Calculated properties

1. Y5Zn (space group P4/mmm, No. 123): DFT-r2SCAN lattice constant a 3.582 Å, lattice constant c 13.98 Å, density 4.719 g/cm³, mean distance to the nearest neighbour 3.328 Å, mean distance from Zn to its 8 nearest neighbours 3.073 Å
2. Mg3TaN3 (space group Cmcm): DFT-PBEsol lattice constant a 7.854 Å, lattice constant b 10.43 Å, lattice constant c 4.439 Å, density 5.407 g/cm³, mean distance to the nearest neighbour 2.028 Å, mean distance from Ta to its 3 nearest neighbours 1.933 Å
3. KNa2PO3S (space group Cm, No. 8), -1.5% biaxial strain parallel to (001): DFT-r2SCAN lattice constant a 7.557 Å, lattice constant b 7.784 Å, lattice constant c 5.504 Å, density 2.532 g/cm³, mean distance to the nearest neighbour 1.949 Å, shortest distance from O to its first shell of neighbours 1.534 Å
4. Mo2IrNi (space group Pmmm, No. 47): DFT-r2SCAN lattice constant a 2.707 Å, lattice constant b 3.875 Å, lattice constant c 5.303 Å, density 13.22 g/cm³, mean distance to the nearest neighbour 2.616 Å, mean distance from Mo to its 12 nearest neighbours 2.700 Å
5. SrCaPt3Zn (space group R3m), -1.5% uniaxial strain along [1-100]: DFT-r2SCAN lattice constant a 5.567 Å, lattice constant c 12.61 Å, density 11.35 g/cm³, mean distance to the nearest neighbour 2.787 Å, shortest distance from Sr to its first shell of neighbours 3.093 Å, longest distance from Sr to its first shell of neighbours 3.407 Å
6. MgCd3SSe3 (space group R3m, No. 160), +2% biaxial strain parallel to (0001): DFT-HSE06 lattice constant a 4.351 Å, lattice constant c 41.11 Å, density 4.661 g/cm³, mean distance to the nearest neighbour 2.604 Å, shortest distance from Mg to its first shell of neighbours 2.581 Å, longest distance from Mg to its first shell of neighbours 2.621 Å
7. CoZnSb (space group F-43m, No. 216): DFT-r2SCAN lattice constant a 5.845 Å, density 8.184 g/cm³, mean distance to the nearest neighbour 2.531 Å
8. GaAl3As3Sb (space group Cm), -0.5% biaxial strain in the (100) plane: DFT-HSE06 lattice constant a 13.63 Å, lattice constant b 4.081 Å, lattice constant c 7.070 Å, density 4.264 g/cm³, mean distance to the nearest neighbour 2.477 Å, shortest distance from Al to its first shell of neighbours 2.459 Å
9. strontium hafnate (SrHfO3) (space group Cmcm, No. 63), -1% biaxial strain parallel to (001): DFT-r2SCAN lattice constant a 8.049 Å, lattice constant b 8.144 Å, lattice constant c 8.247 Å, density 7.718 g/cm³, mean distance to the nearest neighbour 2.171 Å, shortest distance from Sr to its first shell of neighbours 2.497 Å [expt.: unstrained SrHfO3 (perovskite): density = 7.74 g/cm³ (from unit-cell volume)]
10. BaAuZn2Si (space group I4mm, No. 107): DFT-r2SCAN lattice constant a 4.417 Å, lattice constant c 10.96 Å, density 7.660 g/cm³, mean distance to the nearest neighbour 2.745 Å
11. Nb2Te (space group P4/nmm, No. 129): r²SCAN+D3(BJ) lattice constant a 3.472 Å, lattice constant c 10.63 Å, density 8.125 g/cm³, mean distance to the nearest neighbour 2.858 Å, mean distance from Te to its 5 nearest neighbours 2.883 Å
12. Hf2ZrN (space group Cmmm, No. 65), uniaxially strained by +1.2% along [010]: DFT-r2SCAN lattice constant a 4.838 Å, lattice constant b 9.189 Å, lattice constant c 3.196 Å, density 10.80 g/cm³, mean distance to the nearest neighbour 2.236 Å, shortest distance from N to its first shell of neighbours 2.175 Å
13. TeSe2 (space group P4_12_12, No. 92): DFT-r2SCAN lattice constant a 6.397 Å, lattice constant c 9.355 Å, density 4.955 g/cm³, mean distance to the nearest neighbour 2.574 Å
14. ordered BeSe0.5Te0.5 (space group I-42d, No. 122): DFT-r2SCAN lattice constant a 5.413 Å, lattice constant c 10.81 Å, density 4.709 g/cm³, mean distance to the nearest neighbour 2.303 Å, shortest distance from Te to its first shell of neighbours 2.433 Å, longest distance from Te to its first shell of neighbours 2.433 Å
15. Ti2ZrS4Se2 (space group P3m1, No. 156), -1% biaxial strain parallel to (0001): r²SCAN+D3(BJ) lattice constant a 3.508 Å, lattice constant c 17.64 Å, density 4.181 g/cm³, mean distance to the nearest neighbour 2.489 Å, shortest distance from S to its first shell of neighbours 2.416 Å, longest distance from S to its first shell of neighbours 2.514 Å
16. Hg4SSeTe2 (space group I-42m), +1.2% uniaxial strain along [110]: DFT-r2SCAN lattice constant a 6.369 Å, lattice constant c 12.47 Å, density 7.676 g/cm³, mean distance to the nearest neighbour 2.673 Å, shortest distance from Hg to its first shell of neighbours 2.606 Å, longest distance from Hg to its first shell of neighbours 2.818 Å
17. Zr2SSe2Te (space group Cm, No. 8), uniaxially strained by -1.5% along [010]: r²SCAN+D3(BJ) lattice constant a 14.38 Å, lattice constant b 3.744 Å, lattice constant c 6.601 Å, density 5.242 g/cm³, mean distance to the nearest neighbour 2.655 Å, shortest distance from Zr to its first shell of neighbours 2.554 Å
18. ScPt7 (space group Fm-3m, No. 225): DFT-r2SCAN lattice constant a 7.922 Å, density 18.84 g/cm³, mean distance to the nearest neighbour 2.801 Å
19. Nb5Cr (space group Cmmm, No. 65): DFT-r2SCAN lattice constant a 4.709 Å, lattice constant b 13.34 Å, lattice constant c 3.239 Å, density 8.427 g/cm³, mean distance to the nearest neighbour 2.686 Å, shortest distance from Cr to its first shell of neighbours 2.636 Å
20. TlScF6 (space group R-3), at 15 GPa: DFT-HSE06 lattice constant a 4.794 Å, lattice constant c 14.40 Å, density 6.313 g/cm³, mean distance to the nearest neighbour 1.989 Å, shortest distance from Sc to its first shell of neighbours 1.972 Å, longest distance from Sc to its first shell of neighbours 1.972 Å
21. orthorhombic germanium telluride: r²SCAN+rVV10 (remark: doubtful: a label or description may not fit the structure that was computed) lattice constant a 12.04 Å, lattice constant b 4.182 Å, lattice constant c 4.295 Å, density 6.152 g/cm³, mean distance to the nearest neighbour 2.833 Å, shortest distance from Te to its first shell of neighbours 2.833 Å [expt.: GeTe (rhombohedral, R3m): density = 6.18 g/cm³ (300 K)]
22. GaAlPSb (space group P-4m2): DFT-r2SCAN lattice constant a 4.102 Å, lattice constant c 11.65 Å, density 4.226 g/cm³, mean distance to the nearest neighbour 2.471 Å
23. FrCsTiCl6 (space group F-43m): DFT-r2SCAN lattice constant a 10.43 Å, density 3.607 g/cm³, mean distance to the nearest neighbour 2.654 Å
24. titanium monofluoride (TiF) (space group R-3m, No. 166): r²SCAN+D3(BJ) lattice constant a 2.945 Å, lattice constant c 20.59 Å, density 4.309 g/cm³, mean distance to the nearest neighbour 2.091 Å, shortest distance from F to its first shell of neighbours 2.091 Å, longest distance from F to its first shell of neighbours 2.091 Å